Calculated properties

TaNb4C4N (No. 38) | LDA (remark: doubtful: it includes the strain energy of another functional's geometry) | energy of mixing ΔE_mix (reference states: Nb4TaN5 and Nb4TaC5, both in space group Amm2): -13.33 meV atom⁻¹